Computed values

Task: estimate the r²SCAN result for Y2Mg17 in R-3m.
Answer: CIE L* 90, a* value 0.00, CIELAB yellow-blue coordinate b* -1 and chroma in the CIE L*a*b* colour space 1

Task: estimate the r²SCAN result for Zn4MnHf5 in P4/mmm, No. 123.
Answer: CIE L* 79, a* value -1, CIELAB yellow-blue coordinate b* 3 and chroma in the CIE L*a*b* colour space 3

Task: estimate the r²SCAN result for MnNi2Rh in P4/mmm.
Answer: CIE L* 82, a* value -4, CIELAB yellow-blue coordinate b* -2 and chroma in the CIE L*a*b* colour space 4

Q: What does r²SCAN give for Fe6NbGe6 in P6/mmm, No. 191?
A: The CIE L* is 78, the a* value is 2, the CIELAB yellow-blue coordinate b* is 0.00 and the chroma in the CIE L*a*b* colour space is 2.

Task: estimate the r²SCAN result for SnNi in Pbam, No. 55.
Answer: CIE L* 76, a* value 2, CIELAB yellow-blue coordinate b* 8 and chroma in the CIE L*a*b* colour space 8

Q: What does r2SCAN+rVV10 give for Sr4Ba2As3O2 in I4/mmm, No. 139?
A: The CIE L* is 48, the a* value is 2, the CIELAB yellow-blue coordinate b* is -14 and the chroma in the CIE L*a*b* colour space is 14.

Task: estimate the r²SCAN result for Ga3Au4MgSr2 in P-4m2, No. 115.
Answer: CIE L* 86, a* value 1, CIELAB yellow-blue coordinate b* 4 and chroma in the CIE L*a*b* colour space 4

Task: estimate the r²SCAN result for SrLaZn4 in Pmmm.
Answer: CIE L* 83, a* value 1, CIELAB yellow-blue coordinate b* 3 and chroma in the CIE L*a*b* colour space 3

Task: estimate the r2SCAN+rVV10 result for Zn2LaCa2Si2 in R-3m, No. 166.
Answer: CIE L* 73, a* value 1, CIELAB yellow-blue coordinate b* 3 and chroma in the CIE L*a*b* colour space 3

Task: estimate the r²SCAN result for YCo2As2 in I4/mmm.
Answer: CIE L* 73, a* value 0.00, CIELAB yellow-blue coordinate b* 2 and chroma in the CIE L*a*b* colour space 2

Task: estimate the r²SCAN result for Zr4YN6 in Cmcm, No. 63.
Answer: CIE L* 52, a* value -2, CIELAB yellow-blue coordinate b* -12 and chroma in the CIE L*a*b* colour space 13

Q: What does r²SCAN give for Hf4ON in P21/c, No. 14?
A: The CIE L* is 72, the a* value is 0.00, the CIELAB yellow-blue coordinate b* is 2 and the chroma in the CIE L*a*b* colour space is 2.

Task: estimate the r²SCAN result for Ag4Zn3Ga4 in Pmmm.
Answer: CIE L* 90, a* value 0.00, CIELAB yellow-blue coordinate b* -1 and chroma in the CIE L*a*b* colour space 1

Task: estimate the r²SCAN result for Sn2InPd8 in C2/m, No. 12.
Answer: CIE L* 79, a* value 1, CIELAB yellow-blue coordinate b* 4 and chroma in the CIE L*a*b* colour space 4

Task: estimate the r²SCAN result for Ru2FeSi in P4/mmm.
Answer: CIE L* 79, a* value -3, CIELAB yellow-blue coordinate b* 4 and chroma in the CIE L*a*b* colour space 5

Q: What does r²SCAN give for ZnAuPd in I4mm, No. 107?
A: The CIE L* is 84, the a* value is 3, the CIELAB yellow-blue coordinate b* is 8 and the chroma in the CIE L*a*b* colour space is 9.